We ran DD-RSH-CAM on the Ta interstitial in ordered Hf0.5Zr0.5O2 [P2_1, monoclinic] (alloy with ordered site occupancies) (remark: this charge state isn't settled) and found that its nearest-neighbour Ta–O distance, charge state +5 is 1.89 Å, its nearest-neighbour Ta–O distance, charge state +4 is 1.92 Å and its nearest-neighbour Ta–O distance, charge state +1 is 2.10 Å.
When a Ta dopant on an Y site in rhombohedral YOF [R-3m, rhombohedral] is calculated with DD-RSH-CAM, the nearest-neighbour Ta–O distance, charge state -2 is 2.01 Å, the off-center distance of the Ta dopant, charge state -2 is 0.97 Å, the nearest-neighbour Ta–O distance, charge state -3 is 1.90 Å and the off-center distance of the Ta dopant, charge state -3 is 0.74 Å.
We ran HSE06 hybrid DFT on the Ta interstitial in tetragonal PbTiO3 (remark: the guest may have taken a host atom's site; this charge state isn't settled) and found that its nearest-neighbour Ta–O distance, charge state +5 is 1.83 Å, its nearest-neighbour Ta–O distance, charge state +4 is 1.83 Å, its nearest-neighbour Ta–O distance, charge state +3 is 1.82 Å, its nearest-neighbour Ta–O distance, charge state +2 is 1.82 Å and its nearest-neighbour Ta–O distance, charge state +1 is 1.81 Å.
We ran DD-RSH-CAM on the Ta interstitial in cubic perovskite SrTiO3 (remark: this charge state isn't settled) and found that its nearest-neighbour Ta–O distance, charge state +5 is 1.81 Å, its nearest-neighbour Ta–O distance, charge state +4 is 1.83 Å, its nearest-neighbour Ta–O distance, charge state +3 is 1.93 Å and its nearest-neighbour Ta–O distance, charge state +1 is 2.02 Å.